alpha-quartz-type BeF$_2$(0001) surface, film thickness 10.4 Å; PBE0@PBE; electron affinity 1.74 eV
B1 Ga1 P2(11$\bar{2}$0) surface (R3m), film thickness 3.5 Å; GGA-PBE; electron affinity 3.88 eV
Ge1 Se1 Sn1 Te1 (Pm), 2D sheet, 2 ML; r2SCAN+rVV10 (remark: doubtful); electron affinity 3.34 eV
wurtzite CdSe(10$\bar{1}$0) surface, film thickness 3.7 Å; GGA-PBE; electron affinity 3.81 eV [experimental value: CdSe (hexagonal, P63mc): electron affinity = 4.95 eV]
indium gallium aluminum nitride InGaAlN$_3$ (Cm), (010)-oriented surface, film thickness 4.9 Å; GGA-PBE; electron affinity 4.33 eV
zinc-blende GaN (F-43m), (110) surface, 4.9 Å film; r2SCAN meta-GGA; electron affinity 4.13 eV [experimental value: GaN (P63mc): electron affinity = 4.1 eV]
Ge1 Sb2 Se2 Te2 (R3m), 2D sheet, layer number N = 1; GGA-PBEsol (remark: doubtful); electron affinity 4.80 eV
calcium zinc antimonide CaZn$_2$Sb$_2$, (10$\bar{1}$1) surface slab, roughly 14 Å in thickness, outermost Zn sites occupied by Cd; vdW-DF-cx; electron affinity 3.38 eV
Mo1 S2 Te2 W1 (Cm), 2D sheet, layer number N = 1; r2SCAN+D3(BJ); electron affinity 3.82 eV
4H-SiC(10$\bar{1}$0) surface (P6$_3$mc), 10.7 Å slab, dangling bonds saturated with H; HSE06@PBE; electron affinity 2.03 eV
Bi1 In1 Sb2 Te6 (Cm), 2D sheet, 2 ML; DFT-LDA (remark: doubtful); electron affinity 4.84 eV
cadmium indium aluminum oxide CdInAlO$_4$ (R3m), (11$\bar{2}$0)-oriented surface, film thickness 6.7 Å; HSE06 hybrid DFT; electron affinity 4.43 eV
MgGeAs2 (I-42d), (110) surface, 4.2 Å film; GGA-PBEsol; electron affinity 4.32 eV
yttrium scandium nitride YScN$_2$ (P4/mmm), (110)-oriented surface, film thickness 7.0 Å; DFT-LDA; electron affinity 3.50 eV
Sb2 Se5 Sn2(010) surface (Cm), film thickness 11.8 Å; GGA-PBE; electron affinity 3.78 eV
Bi2Sb4Se6Te3, S substituting for Se (next to 3 Sb) in a sheet, 1 in 12; GGA-PBE (remark: doubtful); electron affinity 4.84 eV
Al1 Ga1 P1 Sb1(11$\bar{2}$0) surface (R3m), film thickness 6.1 Å; GGA-PBEsol; electron affinity 5.01 eV
yttrium scandium aluminum nitride Y$_2$ScAlN$_4$ (R3m), (11$\bar{2}$0)-oriented surface, film thickness 4.9 Å; GGA-PBEsol; electron affinity 2.97 eV
yttrium scandium indium nitride YSc$_2$InN$_4$ (I$\bar{4}$m2), (100)-oriented surface, film thickness 4.6 Å; RPBE; electron affinity 2.01 eV
F1 I1 Sr1, 2D sheet; GGA-PBE; electron affinity 2.24 eV
ordered InSe$_{0.5}$S$_{0.5}$ (R3m), 2D sheet, 2 ML; DFT-LDA (remark: doubtful); electron affinity 5.05 eV
ordered In$_{0.75}$Ga$_{0.25}$Se, 2D sheet; DFT-LDA (remark: doubtful); electron affinity 4.65 eV
indium gallium aluminum phosphide InGaAlP$_3$ (Imm2), (010)-oriented surface, film thickness 7.9 Å; PBE+D3(BJ); electron affinity 4.16 eV
tin germanide SnGe$_5$ (Imm2), (010)-oriented surface, 18.5 Å slab, dangling bonds saturated with H; WC; electron affinity 3.88 eV
Ba1 C1 P2(10$\bar{1}$0) surface (R$\bar{3}$m), film thickness 4.5 Å; HSE06@PBE; electron affinity 2.73 eV
half-Heusler ZrCoBi(110) surface, film thickness 10.9 Å; GGA-PBEsol; electron affinity 3.92 eV
galena (PbS) (Fm-3m), (001) surface, 14.7 Å film; GGA-PBE; electron affinity 3.53 eV [experimental value: PbS (Fm-3m): electron affinity = 4.6 eV (300 K)]
Sr2ZrTiO6 (I4/m), (100) surface, 5.7 Å film; vdW-DF-C09; electron affinity 1.68 eV
tin oxide SnO$_2$, 2D sheet; DFT-LDA; electron affinity 5.93 eV
Mn1 P1 S3 (C2/m), 2D sheet, 2 ML; r2SCAN+rVV10 (remark: not the ground state); electron affinity 4.90 eV
BaHCl (P4/nmm), (100) surface, 8.8 Å film; PBE+D3; electron affinity 1.28 eV
tetragonal ZrO$_2$(100) surface, film thickness 3.6 Å; GGA-PBEsol; electron affinity 2.64 eV [experimental value: ZrO2 (phase not stated): electron affinity = 2.4 eV]